When gaseous ReCl4I is calculated with ωB97X-D3(BJ), the dipole moment is 1.36 D.
We ran ωB97M-V without VV10//ωB97X-D3(BJ) on gaseous Co(EtCp)(OH) (name: (ethylcyclopentadienyl)(hydroxo)cobalt) and found that its dipole moment is 1.99 D.
When gaseous Ti(CH3S)Br3 is calculated with ωB97X-D3(BJ), the dipole moment is 2.30 D.
We ran ωB97X-D3(BJ) on gaseous Ta(CH3O)2(NH2)3 and found that its dipole moment is 0.77 D.
We ran rev-vdW-DF2 on gaseous Ni2(C8H20O4Sb)4 (from the crystal with space group P-1, 1 formula unit per primitive cell) and found that its dipole moment is 0.00 D and its mean r(Ni–O) is 2.083 Å.
When gaseous SiBr3OH is calculated with ωB97X-D3(BJ), the dipole moment is 1.52 D.
We ran ωB97X-D3(BJ) on gaseous Pt(CH3)Cp(OH)2 and found that its dipole moment is 4.71 D.
We ran ωB97M-V without VV10//ωB97X-D3(BJ) on gaseous Mo(NCMe)2 (name: bis(acetonitrile)molybdenum) and found that its dipole moment is 2.91 D.